r2SCAN predicts that Bi2CuScS5 (space group Cmc21) has a largest ω_LO among the polar modes of 335 cm-1. r2SCAN+U and HSE06 predicts that 1T-Li2MnO2 has a largest ω_LO among the polar modes of 689 cm-1. r2SCAN predicts that YAlTeO6 (space group P-31c) has a largest ω_LO among the polar modes of 792 cm-1. r2SCAN+U and HSE06 predicts that ZnNiTiO4 (space group Imma) has a largest ω_LO among the polar modes of 756 cm-1. r2SCAN gives NaGe3P3 (space group Pmc21) a largest ω_LO among the polar modes of 400 cm-1. r2SCAN and r2SCAN+rVV10 gives Cd2Sn2AsP3 (space group C2) a largest ω_LO among the polar modes of 353 cm-1. r2SCAN predicts that LaP7 (space group P21/c) has a largest ω_LO among the polar modes of 486 cm-1. r2SCAN and r2SCAN+rVV10 gives Ba2MgSb2 (space group Cmc21) a largest ω_LO among the polar modes of 249 cm-1. r2SCAN gives SrPdWO6 (space group P312) a largest ω_LO among the polar modes of 698 cm-1. r2SCAN gives LaAgOS (space group P4/nmm) a largest ω_LO among the polar modes of 539 cm-1. r2SCAN+U and HSE06 predicts that Mg2TaVO6 (space group R3) has a largest ω_LO among the polar modes of 813 cm-1. r2SCAN and r2SCAN+rVV10 predicts that NbO2I (space group Pnma) has a largest ω_LO among the polar modes of 849 cm-1.